[HSEsol] TiRh3 (Pm-3m): calculated E_g = 0.00 eV; vs measured: band gap = 0 eV (a metal, no gap)
[r2SCAN meta-GGA] hexagonal As2In3Sb (P63mc), neutral Va_As (site 1 of 2), 36 atoms per supercell, pure elements as reference: E_f = 2.64 eV
[DFT (PBEsol)] orthorhombic AuCa2Pt4Sn3 (C222), Zn_Sn (5-fold site), sublattice concentration 1/9: D(E) averaged from about 0.4 eV below to about 0.4 eV above E_F = 0.410 states/eV per atom
[rMS-RPBEl] rhombohedral GaNb2Zn3 (R-3m), neutral Ga_Nb, 24 atoms per supercell, pure elements as reference (remark: doubtful: it includes the strain energy of another functional's geometry): E_f = 1.76 eV
[HSE06 hybrid DFT] orthorhombic Zn3Zr2 (Fdd2), (100) slab, thickness t = 4.6 Å: calculated E_g = 0.00 eV
[PBEsol+DMFT] tetragonal LiNi2P2 (I4/mmm), neutral Va_P, periodic cell with 25 atoms: largest long-lived d-shell local moment in the paramagnetic state = 0.074 μB, maximum instantaneous local moment of a d shell = 1.001 μB
[BEEF-vdW] tetragonal Cu3Pt4W (I4/mmm), (100) slab, thickness t = 3.9 Å: calculated E_g = 0.00 eV
[HISS] tetragonal Al2InNP2 (I-4m2), (100) slab, thickness t = 5.6 Å (remark: doubtful: it includes the strain energy of another functional's geometry): surface energy γ = 0.99 J/m2
[HSE06 hybrid DFT] tetragonal MnRhZr2 (P4/mmm), (110) slab, thickness t = 11.3 Å (remark: doubtful: the run may have ended in a false, metastable or unconverged electronic or spin state): D(E) averaged from about 0.2 eV below to about 0.2 eV above E_F = 0.352 states/eV per atom, electron spin polarization in an energy window around E_F = -20.77 %, maximum atom-resolved spin moment = 3.942 μB
[EV93] rhombohedral Br6Hg2KNa (R-3), (11-20) slab, thickness t = 3.6 Å: EA = 3.17 eV
[r2SCAN meta-GGA] Ni13Cu3 (Amm2), Li substituting for Ni (site 2 of 7), 1 in 26: unit-cell edge length a = 6.974 Å, b lattice parameter = 6.990 Å, cell length c = 7.008 Å, ⟨d_NN⟩ (dopant site, 12-fold coordination) = 2.481 Å, per-atom volume change ΔV/V_0 = 0.072 %
[HISS] BaRh2Ge2 (I4/mmm), (101) surface, 11.8 Å film: D(E) averaged from about 0.2 eV below to about 0.2 eV above E_F = 0.397 states/eV per atom
[HSE03] BaNiRuGe2 (I-4m2), (100) surface, 8.1 Å film (remark: doubtful: it includes the strain energy of another functional's geometry): surface energy γ = 1.10 J/m2
[DFT (PBEsol)] tetragonal NiY2Zn7 (P-4m2), neutral Va_Zn (site 4 of 5), 30 atoms per supercell, pure elements as reference: E_f = 0.78 eV
[DFT-LDA] Hf3ZrO8 (Amm2), neutral O vacancy (site 5 of 6), 24-atom cell, from the pure elements (remark: doubtful: it includes the strain energy of another functional's geometry): E_f = 6.96 eV
[DFT (PBEsol)] rhombohedral BaMgPdZn (R3m), Ca_Mg, sublattice concentration 1/8: D(E) averaged from about 0.4 eV below to about 0.4 eV above E_F = 0.558 states/eV per atom